| crystal | symmetry | system | method | remark | result |
|---|---|---|---|---|---|
| monoclinic CsTlIn₂I₄ | P2/m | +1% strain along [010], no Poisson relaxation | r²SCAN | - | strain energy 0.296 meV/atom; uniaxial stress (tension positive) 0.201 GPa |
| Ta2Nb2GeSi | P4mm | - | HSE | without LO-TO splitting | highest-frequency Γ mode without LO–TO splitting 407 cm⁻¹ |
| tetragonal AgHg₂AlTe₄ | I4̄2m | at 3 gigapascals | HSE | - | lowest optical-branch frequency at the BZ center (negative for an imaginary mode) 19.75 cm⁻¹ |
| rhombohedral Ba₂SrMnReO₈ | R3m | - | GGA-PBEsol | - | enthalpy of formation -2.24 eV atom⁻¹ |
| rhombohedral Ti₂Mn₂Ru | R3̄m | - | GGA-PBEsol | - | average volume per atom 12.9 Å³/atom |
| cotunnite-type PbBr2 | Pnma | - | GGA-PBEsol | without LO-TO splitting | highest-frequency Γ mode without LO–TO splitting 145 cm⁻¹ |
| SnCdTe2 | P3m1 | +3% biaxial strain in the (0001) plane | DFT-LDA | - | average volume per atom 34.8 Å³/atom |
| orthorhombic TaV₂W₃ | Amm2 | - | PET-OMAD-S (machine-learned potential) | - | lowest optical-branch frequency at the BZ center (negative for an imaginary mode) 130.0 cm⁻¹ |
| HP-LaPdSn | - | +4.5% strain along [112̄0], no Poisson relaxation | CHGNet 0.3.0 (machine-learned potential) | without LO-TO splitting | highest-frequency Γ mode without LO–TO splitting 97 cm⁻¹ |
| tetragonal NaInGeO₄ | I4̄ | - | GW (G0W0@r2SCAN) | - | theoretical direct gap Eg,dir 5.066 eV |
| tetragonal CdSnZn₂Te₄ | I4̄ | - | PET-OMAD-S (machine-learned potential) | - | enthalpy of formation -0.25 eV atom⁻¹ |
| Nb3Co | Fm-3m | - | DFT-LDA | - | elastic tensor component C44 71.65 GPa; ν_VRH 0.327; polycrystalline longitudinal elastic wave velocity vl 5.944 km s⁻¹; transverse elastic wave velocity in the polycrystal 3.011 km s⁻¹; elastic Debye temperature θD 405.8 K |
| KNaIn2Si2 | P4mm | - | HSE | doubtful | electronic density of states near the Fermi level (within about 0.2 eV) 0.124 states/eV per atom |
| rhombohedral In₄Al₃As₂Bi₅ | R3m | - | r²SCAN | - | average volume per atom 32.8 Å³/atom |
| tetragonal ZnCdTe₂ | P4̄m2 | SL with (m, n) = (1, 1) | PET-OMat-S (machine-learned potential) | - | average volume per atom 32.8 Å³/atom |
| orthorhombic Au₂GeTe₃ | Imm2 | - | GGA-PBEsol | - | bulk modulus B 57 GPa |